First-principles data

C13H9NO3 (P-1, #2)
functional: r²SCAN+rVV10 shifted to the HSE06 gap
refractive index at 589 nm for light polarized at 13° to b: 1.61
index of refraction at 589 nm along a principal axis tilted 30° from a: 1.91
RI at 589 nm (21° from the c axis): 2.33

MgMn2(PO4)2F2 (P1, #1)
functional: r²SCAN+U shifted to the HSE06 gap
refractive index at 589 nm for light polarized at 34° to b: 1.72
RI at 589 nm (18° from the c axis): 1.79
index of refraction at 589 nm along a principal axis tilted 21° from a: 1.86